DFT results

dhcp Pd (0001) surface, d_slab = 4.5 Å / PBE / work function 5.2 eV [experiment: Pd (Fm-3m): work function 4.98 eV (average value)]
Cs2LiGaF6 (P-3m1) / LDA / formation energy -3.0 eV per atom
MgZnO2 (11-20) surface (P3m1), d_slab = 6.6 Å / LDA / electron affinity 3.7 eV
Ag3PS4 (100) surface (Pmn21), d_slab = 7.5 Å / LAK / ionization potential 6.0 eV
Na2LiNi3O6 (001) surface (P-1), d_slab = 18.6 Å / PBE / net magnetic moment 0.2 μB per atom
delta-GaSe (P63mc), sheet, 2 layers / LDA / electron affinity 4.3 eV [experiment: GaSe (phase not stated): electron affinity 3.35 eV]
Fe8S4TeSe3, sheet / WC (remark: doubtful: the cell and its end members may not have kept one structure) / energy of mixing from Fe2SSe and Fe2STe as such sheets -0.464 meV/atom
InGa3Se4 (P3m1), Si dopant on a Ga site (Si(Ga)) (site 2 of 3), site fraction 1/12 / SevenNet-0+D3(BJ) (machine-learned potential) / substitution energy 0.4 eV
WMoTe4 (Cm) / r2SCAN+rVV10 / lattice constant a 14.40 Å / lattice constant b 3.546 Å / lattice constant c 6.141 Å
3R-WS2 (R3m), sheet, 3 layers / vdW-DF (remark: doubtful) / electron affinity 4.2 eV
CoP (Pnma), (001) surface, 10.9 Å film / MACE-MPA-0 (machine-learned potential) / surface energy 1.6 J/m²
SnBiSbTe4 (R3m), sheet, 1 layer / rev-vdW-DF2 / electron affinity 4.5 eV
CrCdSTe (11-20) surface (P3m1), d_slab = 3.8 Å / PBE (remark: doubtful: it includes the strain energy of another functional's geometry) / surface energy 0.0 J/m²
Nb2CAs MAX phase, neutral H in an interstitial position (H(i)), 32-atom simulation cell, with respect to the elemental phases / MACE-MPA-0 (machine-learned potential) / formation energy 0.6 eV
Cu2Ti3TeP6O24 (R3) / r²SCAN / lattice constant a 8.662 Å / lattice constant c 21.14 Å / density 3.510 g/cm³ / mean distance to the nearest neighbour 1.620 Å / mean distance from Cu to its 6 nearest neighbours 2.305 Å
Li4SSe (R-3m), P dopant on a S site (P(S)), site fraction 1/4 / PBE / lattice constant a 4.174 Å / lattice constant c 20.22 Å / mean distance from the doped site to its 8 nearest neighbours 2.547 Å / change in volume per atom 1.339 %